With r2SCAN with semicore states, we obtain for an O atom (bonded to 2 Ga and 1 Zn at 1.80 to 2.37 Å) in amorphous InGaZnO_x (In/Ga/Zn molar ratio 2/3/1) (defect-free, melt-quenched sample 3) (remark: such values missed their lab check; a learned potential made the glass; the sign means little, as η is near 1) a ¹⁷O quadrupole coupling constant (C_Q) of -3.58 MHz.
Calculations on an O atom (bonded to 3 In; to 4 In without the defect; 3.58 Å from the defect) at an O vacancy with one H 3.8 Å away (charge -1; as H on metal; the missing O was bonded to 3 In; the metals nearest to the vacant site are In at 1.8 Å, In at 1.9 Å, In at 2.2 Å, In at 3.5 Å and In at 3.5 Å) in In2O3 in the amorphous state with LAK on r2SCAN geometries (remark: such values missed their lab check; a learned potential made the glass; it may ionize in a larger cell; metals trap two of the electrons, and in HSE06 such forms are almost never as stable as charge +1) yield a ¹⁷O quadrupole coupling constant (C_Q) of 3.34 MHz.
With r2SCAN, we obtain for an O atom (bonded to 1 In and 3 Zn; 2.28 Å from the defect) at interstitial H (charge +1; as a hydroxyl; nearest metals Zn at 2.4 Å, Zn at 2.4 Å, Zn at 2.5 Å, Zn at 2.8 Å and Zn at 2.8 Å) in amorphous indium-zinc oxide (1:5 In:Zn) (remark: such values missed their lab check; a learned potential made the glass) a ¹⁷O quadrupole coupling constant (C_Q) of -2.84 MHz and a η_Q of 0.24.
With r2SCAN, we obtain for an O atom (bonded to 2 Ga and 2 Zn; 3.05 Å from the defect) at interstitial H (charge -1; as a hydroxyl; nearest metals Ga at 2.4 Å, Ga at 2.6 Å, Zn at 2.7 Å, Ga at 2.8 Å and In at 3.0 Å) in amorphous In-Ga-Zn oxide (In:Ga:Zn = 1:4:1) (remark: such values missed their lab check; a learned potential made the glass; it may ionize in a larger cell; metals trap two of the electrons, and in HSE06 such forms are almost never as stable as charge +1) a ¹⁷O quadrupole coupling constant (C_Q) of 1.42 MHz and a η_Q of 0.50.
With HSE06 on r2SCAN geometries, we obtain for an O atom (bonded to 1 Ga and 2 Zn; 3.55 Å from the defect) at an O vacancy (charge 0; the missing O was bonded to 3 Ga; nearest metals Ga at 1.5 Å, Ga at 1.6 Å, Ga at 2.3 Å, Ga at 3.4 Å and Ga at 3.4 Å) in amorphous gallium-zinc oxide (5:1 Ga:Zn) (remark: such values missed their lab check; a learned potential made the glass) a ¹⁷O quadrupole coupling constant (C_Q) of 5.42 MHz.
With LAK on r2SCAN geometries, we obtain for an O atom (bonded to 2 In and 2 Zn; 2.63 Å from the defect) at interstitial H (charge +1; as a hydroxyl; nearest metals Zn at 2.3 Å, Zn at 2.3 Å, Zn at 2.6 Å, Zn at 2.9 Å and In at 3.0 Å) in amorphous indium-zinc oxide (1:1 In:Zn) (remark: such values missed their lab check; a learned potential made the glass) a ¹⁷O quadrupole coupling constant (C_Q) of -1.30 MHz.
Calculations on an O atom (bonded to 4 Zn; 3.94 Å from the defect) at an O vacancy (charge +2; the missing O was bonded to 1 Ga and 3 Zn; nearest metals Zn at 2.3 Å, Zn at 2.4 Å, Zn at 2.7 Å, Ga at 3.0 Å and Ga at 3.5 Å) in amorphous gallium-zinc oxide (1:2 Ga:Zn) with HSE06 on r2SCAN geometries (remark: such values missed their lab check; a learned potential made the glass) yield a ¹⁷O quadrupole coupling constant (C_Q) of -1.47 MHz.
With LAK on r2SCAN geometries, we obtain for an O atom (bonded to 3 Ga; 2.88 Å from the defect) at an O vacancy holding one H (charge +1; as H on metal; the missing O was bonded to 3 Ga; nearest metals Ga at 1.7 Å, Ga at 2.1 Å, Ga at 2.2 Å, Ga at 3.4 Å and Ga at 3.6 Å) in amorphous indium-gallium oxide (1:5 In:Ga) (remark: such values missed their lab check; a learned potential made the glass; the structure isn't a minimum in HSE06) a ¹⁷O quadrupole coupling constant (C_Q) of 6.58 MHz.
Calculations on an O atom (bonded to 2 In and 2 Zn; 3.39 Å from the defect) at interstitial H (charge +1; as a hydroxyl; nearest metals In at 2.4 Å, In at 2.6 Å, Zn at 2.8 Å, In at 2.8 Å and In at 2.8 Å) in amorphous In-Zn oxide (In:Zn = 5:1) with LAK on r2SCAN geometries (remark: such values missed their lab check; a learned potential made the glass) yield a ¹⁷O quadrupole coupling constant (C_Q) of 2.01 MHz.
With HSE06 on r2SCAN geometries, we obtain for an O atom (bonded to 3 In and 1 Zn; 3.15 Å from the defect) at an O vacancy holding two H (charge +2; as one H on metal and a hydroxyl; the missing O was bonded to 3 In and 1 Zn; nearest metals In at 2.0 Å, Zn at 2.3 Å, In at 2.4 Å, In at 2.8 Å and Zn at 2.8 Å) in amorphous InGaZnO_x (In/Ga/Zn molar ratio 2/1/3) (remark: such values missed their lab check; a learned potential made the glass) a ¹⁷O quadrupole coupling constant (C_Q) of 2.66 MHz.
Calculations on an O atom (bonded to 2 In, 1 Ga and 1 Zn; 3.35 Å from the defect) at interstitial H (charge -1; as a hydroxyl; nearest metals Ga at 2.3 Å, Ga at 2.5 Å, Ga at 2.6 Å, Zn at 2.6 Å and In at 2.6 Å) in amorphous In-Ga-Zn oxide (In:Ga:Zn = 2:1:2) with LAK on r2SCAN geometries (remark: such values missed their lab check; a learned potential made the glass; metals trap two of the electrons, and in HSE06 such forms are almost never as stable as charge +1; includes a lasting rearrangement of the glass) yield a ¹⁷O quadrupole coupling constant (C_Q) of -1.76 MHz.
With r2SCAN, we obtain for an O atom (bonded to 2 Ga and 1 Zn; 3.07 Å from the defect) at an O vacancy holding two H (charge 0; as two H on metals; the missing O was bonded to 1 Ga and 3 Zn; nearest metals Zn at 1.7 Å, Zn at 2.0 Å, Ga at 2.3 Å, Zn at 2.9 Å and Ga at 3.2 Å) in amorphous InGaZnO_x (In/Ga/Zn molar ratio 1/3/2) (remark: such values missed their lab check; a learned potential made the glass) a ¹⁷O quadrupole coupling constant (C_Q) of 6.40 MHz and a η_Q of 0.28.
Calculations on an O atom (bonded to 3 Ga at 1.87 to 2.01 Å) in amorphous indium-gallium oxide (1:1 In:Ga) (defect-free, melt-quenched sample 7) with r2SCAN with semicore states (remark: such values missed their lab check; a learned potential made the glass) yield a ¹⁷O quadrupole coupling constant (C_Q) of 5.07 MHz.
With HSE06 on r2SCAN geometries, we obtain for an O atom (bonded to 4 Zn; 2.77 Å from the defect) at interstitial H (charge -1; as H on metal; nearest metals Zn at 1.6 Å, Zn at 1.7 Å, Zn at 2.8 Å, Zn at 3.1 Å and Zn at 3.2 Å) in amorphous indium-zinc oxide (1:3 In:Zn) (remark: such values missed their lab check; a learned potential made the glass; usually not the lowest form at this charge; includes a lasting rearrangement of the glass) a ¹⁷O quadrupole coupling constant (C_Q) of 1.94 MHz.
Calculations on an O atom (bonded to 2 In and 1 Ga; to 3 In and 1 Ga without the defect; 2.11 Å from the defect) at interstitial H (charge +1; as a hydroxyl; nearest metals Ga at 2.5 Å, In at 2.5 Å, In at 2.6 Å, In at 2.6 Å and In at 3.1 Å) in amorphous indium-gallium oxide (3:1 In:Ga) with r2SCAN (remark: such values missed their lab check; a learned potential made the glass) yield a ¹⁷O quadrupole coupling constant (C_Q) of 3.63 MHz and a η_Q of 0.53.
Calculations on an O atom (bonded to 3 In and 2 Zn at 2.06 to 2.44 Å) in amorphous indium-zinc oxide (1:2 In:Zn) (defect-free, melt-quenched sample 7) with LAK on r2SCAN geometries (remark: such values missed their lab check; a learned potential made the glass) yield a ¹⁷O quadrupole coupling constant (C_Q) of 1.18 MHz.